At the DFT-r2SCAN level, a Ga atom (bonded to 4 O; to 5 O without the defect; 2.07 Å from the defect) at an O vacancy (charge +2; the missing O was bonded to 2 Ga and 1 Zn; nearest metals Ga at 2.1 Å, Ga at 2.7 Å, Zn at 2.7 Å, Ga at 3.4 Å and Zn at 3.9 Å) in amorphous InGaZnO4 generated with a cooling rate of 270 K/ps (remark: such values missed their lab check; a learned potential made the glass) shows a quadrupole interaction constant C_Q of the ⁷¹Ga nucleus of 10.4 MHz and an electric field gradient asymmetry parameter of 0.81. According to DFT-r2SCAN, a Ga atom (bonded to 4 O; 2.90 Å from the defect) at an O vacancy holding two H (charge 0; as two H on metals; the missing O was bonded to 2 Ga and 2 Zn; nearest metals Zn at 1.8 Å, Ga at 2.0 Å, Ga at 2.1 Å, Zn at 2.3 Å and Ga at 3.3 Å) in Ga-Zn-O in the amorphous phase (Ga:Zn at. ratio 5:1) (remark: such values missed their lab check; a learned potential made the glass) has a quadrupole interaction constant C_Q of the ⁷¹Ga nucleus of 11.7 MHz and an electric field gradient asymmetry parameter of 0.46. According to r2SCAN with semicore states, a Ga atom (bonded to 4 O at 1.84 to 1.91 Å) in In-Ga-O in the amorphous phase (In:Ga at. ratio 1:1) (non-defective cell, melt-quench realization 2) (remark: such values missed their lab check; a learned potential made the glass) has a quadrupole interaction constant C_Q of the ⁷¹Ga nucleus of 13.8 MHz. At the DFT-r2SCAN level, a Ga atom (bonded to 4 O; 3.66 Å from the defect) at an O vacancy holding two H (charge 0; as two H on metals; the missing O was bonded to 3 In; nearest metals In at 1.9 Å, In at 2.2 Å, In at 2.3 Å, Zn at 2.9 Å and Zn at 3.2 Å) in amorphous In-Ga-Zn oxide (In:Ga:Zn = 4:2:3) (remark: such values missed their lab check; a learned potential made the glass) shows a quadrupole interaction constant C_Q of the ⁷¹Ga nucleus of 16.7 MHz and an electric field gradient asymmetry parameter of 0.21. At the HSE06 on r2SCAN geometries level, a Ga atom (bonded to 4 O; to 5 O without the defect; 1.93 Å from the defect) at an O vacancy (charge 0; the missing O was bonded to 3 Ga; nearest metals Ga at 1.3 Å, Ga at 1.8 Å, Ga at 1.9 Å, Ga at 3.2 Å and Ga at 3.4 Å) in amorphous Ga2O3 (remark: such values missed their lab check; a learned potential made the glass; includes a lasting rearrangement of the glass) shows a quadrupole interaction constant C_Q of the ⁷¹Ga nucleus of 41.2 MHz. According to LAK on r2SCAN geometries, a Ga atom (bonded to 4 O; 2.80 Å from the defect) at interstitial H (charge +1; as a hydroxyl; nearest metals Zn at 2.4 Å, Zn at 2.5 Å, Zn at 2.5 Å, Zn at 2.6 Å and Zn at 2.6 Å) in Ga-Zn-O in the amorphous phase (Ga:Zn at. ratio 1:5) (remark: such values missed their lab check; a learned potential made the glass) has a quadrupole interaction constant C_Q of the ⁷¹Ga nucleus of 8.9 MHz. At the DFT-r2SCAN level, a Ga atom (bonded to 5 O; 2.97 Å from the defect) at interstitial H (charge -1; as H on metal; nearest metals In at 2.0 Å, Ga at 2.1 Å, In at 2.2 Å, Ga at 2.6 Å and Ga at 3.0 Å) in amorphous phase of In-Ga-Zn-O with 2:2:1 cation stoichiometry (remark: such values missed their lab check; a learned potential made the glass; usually not the lowest form at this charge; the sign means little, as η is near 1) shows a quadrupole interaction constant C_Q of the ⁷¹Ga nucleus of -7.0 MHz and an electric field gradient asymmetry parameter of 0.95. According to DFT-r2SCAN, a Ga atom (bonded to 5 O; to 6 O without the defect; 3.66 Å from the defect) at an O vacancy holding one H (charge +1; as H on metal; the missing O was bonded to 1 In and 2 Ga; nearest metals Ga at 2.1 Å, Ga at 2.4 Å, In at 2.7 Å, Zn at 3.2 Å and Zn at 3.2 Å) in amorphous phase of In-Ga-Zn-O with 2:1:2 cation stoichiometry (remark: such values missed their lab check; a learned potential made the glass) has a quadrupole interaction constant C_Q of the ⁷¹Ga nucleus of -13.2 MHz and an electric field gradient asymmetry parameter of 0.35. At the DFT-r2SCAN level, a Ga atom (bonded to 5 O at 1.83 to 2.17 Å) in Ga-Zn-O in the amorphous phase (Ga:Zn at. ratio 2:1) (non-defective cell, melt-quench realization 2) (remark: such values missed their lab check; a learned potential made the glass) shows a quadrupole interaction constant C_Q of the ⁷¹Ga nucleus of -20.3 MHz and an electric field gradient asymmetry parameter of 0.26. At the DFT-r2SCAN level, a Ga atom (bonded to 4 O; 3.25 Å from the defect) at interstitial H (charge +1; as a hydroxyl; nearest metals Ga at 2.4 Å, Zn at 2.5 Å, Zn at 2.6 Å, Zn at 3.1 Å and Ga at 3.2 Å) in amorphous phase of In-Ga-Zn-O with 5:1:3 cation stoichiometry (remark: such values missed their lab check; a learned potential made the glass; includes a lasting rearrangement of the glass) shows a quadrupole interaction constant C_Q of the ⁷¹Ga nucleus of -12.6 MHz and an electric field gradient asymmetry parameter of 0.65. At the LAK on r2SCAN geometries level, a Ga atom (bonded to 5 O at 1.90 to 1.99 Å) in amorphous In-Ga-Zn oxide (In:Ga:Zn = 1:4:1) (defect-free, quenched sample 2) (remark: such values missed their lab check; a learned potential made the glass) shows a quadrupole interaction constant C_Q of the ⁷¹Ga nucleus of 21.0 MHz. At the LAK on r2SCAN geometries level, a Ga atom (bonded to 4 O; 3.18 Å from the defect) at interstitial H (charge -1; as a hydroxyl; nearest metals Zn at 2.5 Å, Zn at 2.5 Å, Zn at 2.5 Å, Ga at 3.2 Å and Ga at 3.2 Å) in amorphous In-Ga-Zn oxide (In:Ga:Zn = 1:2:1) (remark: such values missed their lab check; a learned potential made the glass; metals trap two of the electrons, and in HSE06 such forms are almost never as stable as charge +1; includes a lasting rearrangement of the glass) shows a quadrupole interaction constant C_Q of the ⁷¹Ga nucleus of 14.6 MHz. At the HSE06 on r2SCAN geometries level, a Ga atom (bonded to 5 O; 3.69 Å from the defect) at an O vacancy holding one H (charge +1; as H on metal; the missing O was bonded to 1 In and 3 Ga; nearest metals Ga at 2.0 Å, In at 2.3 Å, Ga at 2.4 Å, Ga at 2.9 Å and In at 3.6 Å) in In-Ga-O in the amorphous phase (In:Ga at. ratio 1:5) (remark: such values missed their lab check; a learned potential made the glass) shows a quadrupole interaction constant C_Q of the ⁷¹Ga nucleus of -20.4 MHz. At the LAK on r2SCAN geometries level, a Ga atom (neighbours O at 1.81, 1.84, 1.85 and 1.92 Å; nearest metal In at 3.09 Å; 2.06 Å from the defect) at an O vacancy (charge +2; the missing O was bonded to 1 In and 2 Ga; nearest metals Ga at 2.1 Å, In at 2.3 Å, Ga at 2.8 Å, In at 3.4 Å and Ga at 3.4 Å) in amorphous In-Ga oxide (In:Ga = 3:1) (remark: such values missed their lab check; a learned potential made the glass; includes a lasting rearrangement of the glass) shows a quadrupole interaction constant C_Q of the ⁷¹Ga nucleus of 18.9 MHz and an electric field gradient asymmetry parameter of 0.86. At the DFT-r2SCAN level, a Ga atom (bonded to 4 O; 3.07 Å from the defect) at an O vacancy holding one H (charge +1; as H on metal; the missing O was bonded to 2 In and 2 Zn; nearest metals Zn at 1.9 Å, In at 2.1 Å, In at 2.9 Å, Zn at 3.1 Å and Ga at 3.1 Å) in amorphous In-Ga-Zn oxide (In:Ga:Zn = 3:1:2) (remark: such values missed their lab check; a learned potential made the glass) shows a quadrupole interaction constant C_Q of the ⁷¹Ga nucleus of 15.6 MHz and an electric field gradient asymmetry parameter of 0.86. At the DFT-r2SCAN level, a Ga atom (bonded to 4 O at 1.84 to 1.89 Å) in Ga-Zn-O in the amorphous phase (Ga:Zn at. ratio 1:2) (non-defective cell, melt-quench realization 1) (remark: such values missed their lab check; a learned potential made the glass) shows a quadrupole interaction constant C_Q of the ⁷¹Ga nucleus of -21.9 MHz and an electric field gradient asymmetry parameter of 0.87. At the r2SCAN with semicore states level, a Ga atom (bonded to 5 O at 1.86 to 2.06 Å) in Ga-Zn-O in the amorphous phase (Ga:Zn at. ratio 1:1) (non-defective cell, melt-quench realization 2) (remark: such values missed their lab check; a learned potential made the glass) shows a quadrupole interaction constant C_Q of the ⁷¹Ga nucleus of 26.9 MHz. At the HSE06 on r2SCAN geometries level, a Ga atom (bonded to 5 O at 1.88 to 2.07 Å) in amorphous phase of In-Ga-Zn-O with 4:1:1 cation stoichiometry (non-defective cell, melt-quench realization 1) (remark: such values missed their lab check; a learned potential made the glass; the sign means little, as η is near 1) shows a quadrupole interaction constant C_Q of the ⁷¹Ga nucleus of 8.9 MHz. According to DFT-r2SCAN, a Ga atom (bonded to 4 O; to 6 O without the defect; 2.20 Å from the defect) at an O vacancy holding one H (charge +1; as H on metal; the missing O was bonded to 2 In, 1 Ga and 1 Zn; nearest metals In at 2.1 Å, In at 2.2 Å, Ga at 2.2 Å, Zn at 2.6 Å and Zn at 3.6 Å) in amorphous phase of In-Ga-Zn-O with 1:3:2 cation stoichiometry (remark: such values missed their lab check; a learned potential made the glass) has a quadrupole interaction constant C_Q of the ⁷¹Ga nucleus of 27.5 MHz and an electric field gradient asymmetry parameter of 0.11. At the DFT-r2SCAN level, a Ga atom (bonded to 4 O at 1.83 to 1.96 Å) (the lower in coupling of 2 such) in In-Ga-O in the amorphous phase (In:Ga at. ratio 1:2) (non-defective cell, melt-quench realization 2) (remark: such values missed their lab check; a learned potential made the glass) shows a quadrupole interaction constant C_Q of the ⁷¹Ga nucleus of 20.4 MHz and an electric field gradient asymmetry parameter of 0.53. At the DFT-r2SCAN level, a Ga atom (bonded to 4 O; 3.62 Å from the defect) at an O vacancy (charge +2; the missing O was bonded to 2 In, 1 Ga and 1 Zn; nearest metals Zn at 1.9 Å, In at 2.3 Å, In at 2.5 Å, Ga at 2.5 Å and Ga at 3.6 Å) in amorphous phase of In-Ga-Zn-O with 10:1:1 cation stoichiometry (remark: such values missed their lab check; a learned potential made the glass; the sign means little, as η is near 1) shows a quadrupole interaction constant C_Q of the ⁷¹Ga nucleus of -14.9 MHz and an electric field gradient asymmetry parameter of 0.94.